Simulation summary

Crystal; Space group; Case; Theory; Remark; Result; observed
As3Be2PSn2; C2; -; PBEsol; -; calculated band gap 0.6 eV; -
vacancy-ordered double perovskite cesium zirconium bromide; -; -; r2SCAN+rVV10; -; "density 4.431 g/cm³; mean distance to the nearest neighbour 2.895 Å; lattice constant a 10.78 Å; mean distance from Cs to its 9 nearest neighbours 3.813 Å"; a = 10.91 Å (K2PtCl6 type)
BiSbS2O6F2; Pm; -; HSE06; -; calculated band gap 4.7 eV; -
HgMgP4Pb2; I-4; -; PET-OMAD-S (machine-learned potential); -; "elastic constant C44 29.22 GPa; Poisson's ratio (Hill average) 0.328; longitudinal speed of sound in a polycrystal 3.684 km/s; transverse speed of sound in a polycrystal 1.863 km/s; elastic Debye temperature 209.1 K"; -
SrPdZn3; I4mm; -; PBEsol; -; volume 20 Å³/atom; -
rock-salt titanium nitride; -; -; r2SCAN; -; energy of formation -2.0 eV/atom; formation enthalpy -336 kJ/mol (NaCl type, 298 K)
LiSe3SrY; Cmcm; -; HSE06; -; "density 4.644 g/cm³; mean distance to the nearest neighbour 2.657 Å; lattice constant a 4.152 Å; lattice constant b 13.56 Å; lattice constant c 10.68 Å; mean distance from the Li site to its 4 nearest neighbours 2.494 Å"; -
IrSbZr; F-43m; -; PET-OMAD-S (machine-learned potential); -; volume 21 Å³/atom; -
C15 ZrCr2; Fd-3m; -; rVV10; -; density of states within about 0.2 eV of the Fermi level 0.708 states/eV per atom; -
C7Si6Sn; I-4m2; -; PBEsol; -; bulk modulus 207 GPa; -
NbSn2; I4/mcm; -; LDA; doubtful: it includes the strain energy of another functional's geometry; energy of formation -0.2 eV/atom; -
Cl3K2Tl; Immm; under biaxial strain of +1% in the (100) plane; PBEsol; -; volume 31 Å³/atom; -
AgGeSiP3; Cm; -; r2SCAN; -; calculated band gap 0.0 eV; -
LaRh2Zn3; P6/mmm; under uniaxial strain of +1% in the [1-100] direction; r2SCAN; -; volume 18 Å³/atom; -
OSTe; P2_1/m; -; LDA; -; volume 17 Å³/atom; -
Bi2O6SrZr; R3; -; r2SCAN; without LO-TO splitting; top optical phonon 619 cm-1; -